compound; space group; system; functional; remark; result
non-crystalline Ga-Zn oxide of metal composition Ga:Zn = 1:5; -; "O atom (bonded to 2 Ga and 2 Zn; 2.59 Å from the defect) at interstitial H (charge -1; as H on metal; nearest metals Zn at 1.6 Å, Ga at 1.7 Å, Ga at 3.1 Å, Zn at 3.2 Å and Zn at 3.4 Å)"; r²SCAN; "not checked against measurements; a learned potential made the glass; usually not the lowest form at this charge; without the cell's charged background, about 0.2 eV higher per unit of positive charge; with the core hole its sign may differ"; "initial-state O 1s binding-energy shift (relative to its element's mean in the defect-free film) -0.16 eV; initial-state O 1s binding-energy shift (relative to the same atom without the defect) -0.14 eV"
non-crystalline In-Ga oxide of metal composition In:Ga = 1:2; -; "O atom (neighbours Ga at 1.83 Å (which has 4 O), Ga at 1.85 Å (4 O), In at 2.09 Å (6 O); 3.5 Å from the defect) at an O vacancy (charge +2; the missing O was bonded to 1 In and 2 Ga; nearest metals In at 2.4 Å, Ga at 2.5 Å, Ga at 2.6 Å, Ga at 2.8 Å and Ga at 3.2 Å), broadening width 1 eV, energies corrected to reproduce the experimental peak in ZnO"; r²SCAN with half a core hole; "such values missed their lab check; a learned potential made the glass; includes a lasting rearrangement of the glass"; "onset of the O K-edge absorption (where the cross-section reaches 0.25 Mb) 532.74 eV; centroid of the O K-edge absorption (over 528 to 548 eV) 539.35 eV; peak energy of the O K-edge absorption (1st of 3 peaks) 535.3 eV; peak energy of the O K-edge absorption (2nd of 3 peaks) 538.9 eV; peak energy of the O K-edge absorption (3rd of 3 peaks) 544.4 eV"
3C-SiC; F-43m; B(Si)–B(C) pair, 3C polytype, charge +1, spin 1/2, about Cs symmetry, nucleus: Si with 3 C at 1.87 to 1.90 Å and 1 B at 1.93 Å, 1.93 Å from the atom with the most spin; HSE06; "probably depends on the cell's size; the isotropic part lacks core polarization"; "principal ²⁹Si hyperfine value (smallest in size) 16.6 MHz; principal ²⁹Si hyperfine value (middle in size) 16.9 MHz; principal ²⁹Si hyperfine value (largest in size) 18.6 MHz"
fluorinated monoclinic HfO2(-111), with 18.3 F per nm²; -; one impact of a neutral 50 eV Ne atom, incident along the normal, on a line that passes 1.14 Å from F 1.0 Å above the top and 1.30 Å from Hf 0.5 Å below the top, slab at 0 K, depths below the host's highest atom, negative above it; r²SCAN molecular dynamics; one trajectory, not a mean; "kinetic energy of the slab (at 20.3 fs) 6.92 eV; kinetic energy of the slab (at 24.2 fs) 7.49 eV; kinetic energy of the slab (at 27.7 fs) 11.97 eV; kinetic energy of the slab (at 57.9 fs) 18.91 eV; kinetic energy of the slab (at 155.1 fs) 19.28 eV; kinetic energy of the slab (at 286.7 fs) 14.24 eV"
adsorbate-free Pd(111); -; "C atom (in C2H5Zn; bonded to 3 H and C) of the adsorbed product of the step ZnEt2 → ZnEt* + Et*, 0.95 nm⁻² coverage"; r²SCAN on r²SCAN+rVV10 geometries; the product may have lower forms; "Bader charge of C (ground state) 0.02 e; Bader charge of C (with the core hole, counting its charge) -1.09 e; adsorbate's gain of Bader electrons with the core hole (which overstates the charge transfer) 0.49"
pristine (1-102) facet of α-Al2O3; -; "etch step *AlF2 + HF(g) → *AlF2-F + H (on 1 O), where F is shared with Al (HF splitting its H-F bond; once the site has reacted with 2 HF), 1.22 nm² slab model"; r²SCAN+rVV10; the saddle covers only a later part of the step; change in the cell's outward dipole (at the transition state, from the surface before the step) -0.20 e Å
interstitial H in amorphous Sn-Zn oxide (Sn:Zn = 1:2); -; charge -1, with H bonded to Zn at 1.59 Å, Zn at 1.68 Å, and 2.61 Å from the nearest O; r²SCAN; "a learned potential made the glass; this method's wavenumbers just missed their lab check"; "highest harmonic wavenumber of H 1761 cm-1; Bader charge of H -0.40 e"
(101)-oriented alpha-cristobalite SiO2 with 4.9 Q3 Si-OH surface sites per nm²; -; band of the antisymmetric deformation of CH3 bonded to Si (6 modes per cell) at the reacting site before the step O-SiMe3* + SiH2(NEt2)2 → O-SiH2(NEt2)* + SiMe3(NEt2) (earlier: SiMe3(NMe2) binds at O-H and loses NMe2 as HNMe2), A_cell = 1.6 nm²; PBEsol; not checked against measurements; infrared intensity (per cell, field normal to the surface) 10 km/mol
a single Au adatom on bare CoSi2(111), ending in a Si-Co-Si trilayer; -; unreacted with the surface; RPBE; the same calculation in r2SCAN+rVV10 missed its lab check; binding energy against the free atom (positive if bound) 2.91 eV
diamond cubic Si; Fd-3m; Ga on Si's site next to interstitial Mn, charge +1, spin 5/2, about C3v symmetry, nucleus: Mn with 1 Ga at 2.47 Å and 9 Si at 2.52 to 2.82 Å, part of the defect and with the most spin; PBEsol on HSE06 geometries; not checked against measurements; quadrupole coupling eQVzz/h of ⁵⁵Mn -13.2 MHz
Ge(111) surface whose outermost atoms are each bonded to one terminal H; -; ordered monolayer of the alkyne C12H5F17 (Ge-H* + R-C≡CH → Ge-CH=CHR*, R = 1H,1H,2H,2H-perfluorodecyl), 2-molecule cell, 3.61 molecules/nm²; rev-vdW-DF2; not checked against measurements; "reaction energy per molecule (from the uncoated surface and the gas, negative if favourable) -2.49 eV; reaction energy per area (from the uncoated surface and the gas, negative if favourable) -9.0 eV/nm²"
β-Si3N4(0001) with NH2 and NH coverages of 6.0 and 6.0 nm⁻²; -; "band of the bend of NH bonded to two Si (the lower in wavenumber of 2 such; 2 modes per cell) at the reacting site before the step N-H* + MoCl5 → N-MoCl4* + HCl, A_cell = 1.5 nm²"; rev-vdW-DF2; not checked against measurements; infrared intensity (per cell, field normal to the surface) 0.4 km/mol